Computed values

According to GFN1-xTB (tight binding), rhombohedral tungsten disulfide (+4.5% shear strain between [11-20] and [0001]) (remark: doubtful: it relaxed to a cell whose proportions differ from the given one's by over 8%) has a lowest q = 0 optical phonon frequency ν_opt (minus sign if imaginary) of 308.9 cm-1.
According to DFT-HSE06, monoclinic Na₂Al₂STeSe₂ (space group C2, No. 5) (on the lattice of Ag2Al2STeSe2) has a computed lowest direct bandgap of 3.939 eV.
According to DFT-r2SCAN, orthorhombic GaAlPSb (space group Pmm2, No. 25) (+2% biaxial strain in the (010) plane) has a lowest q = 0 optical phonon frequency ν_opt (minus sign if imaginary) of 83.49 cm-1, a mean κ_lat (T = 300 K) of 26.61 W/m-K and a lattice thermal conductivity (κ_xx + κ_yy + κ_zz)/3 at 300 K with one isotope per element of 27.38 W/m-K.
According to DFT-PBEsol, chalcopyrite copper aluminum diselenide (+2% biaxial strain in the (100) plane) has a lowest q = 0 optical phonon frequency ν_opt (minus sign if imaginary) of 63.16 cm-1.
At the DFT-HSE06 level, NbPd2 (space group Immm) (-1% biaxial strain in the (100) plane) shows a lowest q = 0 optical phonon frequency ν_opt (minus sign if imaginary) of 140.8 cm-1.
At the vdW-DF level, tetragonal SrAgSn₃ (space group I4mm, No. 107) shows a lowest q = 0 optical phonon frequency ν_opt (minus sign if imaginary) of 26.19 cm-1.
According to r2SCAN+D3(BJ)+SOC, trigonal Zr₂VS₂Se₄ (space group P3m1, No. 156) has a density of states within about 0.2 eV of the Fermi energy of 0.248 states/eV per atom, a maximum local spin moment of 1.483 μB and a magnitude of the largest atomic orbital magnetic moment of 0.029 μB.
At the r2SCAN+D3(BJ) level, trigonal HfP₂O₆F₂ (space group P3̄m1, No. 164) shows an electron band mass of 0.97 mₑ.